r2SCAN+rVV10 and r2SCAN predicts that r-boron monosulfide [#166] has an electron–LO-phonon coupling constant α_e of 0.120, an electron-polaron binding energy E_b of 10 meV, a polaron-renormalized electron effective mass of 0.48 m₀, a Fröhlich polaron coupling constant for holes of 0.142, a binding energy of the hole polaron of 12 meV and a hole-polaron mass m_pol of 0.62 m₀.
r²SCAN gives alpha-silver metavanadate an electron–LO-phonon coupling constant α_e of 2.94, an electron-polaron binding energy E_b of 135 meV, a polaron-renormalized electron effective mass of 4.3 m₀, a Fröhlich polaron coupling constant for holes of 2.71, a binding energy of the hole polaron of 124 meV and a hole-polaron mass m_pol of 3.3 m₀.
r²SCAN gives YLu7O12 [#24] an electron–LO-phonon coupling constant α_e of 1.70, an electron-polaron binding energy E_b of 122 meV, a polaron-renormalized electron effective mass of 0.63 m₀, a Fröhlich polaron coupling constant for holes of 4.52, a binding energy of the hole polaron of 339 meV and a hole-polaron mass m_pol of 11 m₀.
r²SCAN predicts that KBS2O8 [#130] has an electron–LO-phonon coupling constant α_e of 2.98, an electron-polaron binding energy E_b of 180 meV, a polaron-renormalized electron effective mass of 1.1 m₀, a Fröhlich polaron coupling constant for holes of 9.38 and a mean LO phonon frequency ω_LO of 58 meV.
r²SCAN gives Ca4O3F2 [#12] an electron–LO-phonon coupling constant α_e of 2.68, an electron-polaron binding energy E_b of 180 meV, a polaron-renormalized electron effective mass of 0.98 m₀, a Fröhlich polaron coupling constant for holes of 6.80 and a mean LO phonon frequency ω_LO of 65 meV.
r2SCAN+rVV10 and r2SCAN gives AgLaBaTeS2 [#63] an electron–LO-phonon coupling constant α_e of 2.69, an electron-polaron binding energy E_b of 66 meV, a Fröhlich polaron coupling constant for holes of 2.25, a binding energy of the hole polaron of 54 meV, a hole-polaron mass m_pol of 1.2 m₀ and a mean LO phonon frequency ω_LO of 24 meV.
r2SCAN+rVV10 and r2SCAN predicts that aluminum sulfide [#36] has an electron–LO-phonon coupling constant α_e of 1.02, an electron-polaron binding energy E_b of 56 meV, a polaron-renormalized electron effective mass of 0.69 m₀, a Fröhlich polaron coupling constant for holes of 1.96, a binding energy of the hole polaron of 111 meV and a mean LO phonon frequency ω_LO of 54 meV.
r2SCAN+rVV10 and r2SCAN gives cesium dichloroiodide [#166] an electron–LO-phonon coupling constant α_e of 5.17, an electron-polaron binding energy E_b of 92 meV, a Fröhlich polaron coupling constant for holes of 5.56 and a mean LO phonon frequency ω_LO of 18 meV.
r2SCAN+rVV10 and r2SCAN predicts that ZnSb2F8 [#12] has an electron–LO-phonon coupling constant α_e of 5.09, an electron-polaron binding energy E_b of 258 meV, a Fröhlich polaron coupling constant for holes of 6.60 and a mean LO phonon frequency ω_LO of 47 meV.
r²SCAN predicts that Bi2Sr2O2Se3 [#12] has an electron–LO-phonon coupling constant α_e of 1.66, an electron-polaron binding energy E_b of 41 meV, a polaron-renormalized electron effective mass of 0.53 m₀, a Fröhlich polaron coupling constant for holes of 1.73, a binding energy of the hole polaron of 42 meV and a hole-polaron mass m_pol of 0.66 m₀.
r²SCAN predicts that lanthanum borogermanate stillwellite [#144] has an electron–LO-phonon coupling constant α_e of 2.53, an electron-polaron binding energy E_b of 162 meV, a polaron-renormalized electron effective mass of 1.1 m₀, a Fröhlich polaron coupling constant for holes of 8.20 and a mean LO phonon frequency ω_LO of 62 meV.
r2SCAN+rVV10 and r2SCAN gives SnGa4Sb2Se [#121] an electron–LO-phonon coupling constant α_e of 0.039, an electron-polaron binding energy E_b of 0.94 meV, a polaron-renormalized electron effective mass of 0.030 m₀, a Fröhlich polaron coupling constant for holes of 0.099, a binding energy of the hole polaron of 2.4 meV and a mean LO phonon frequency ω_LO of 24 meV.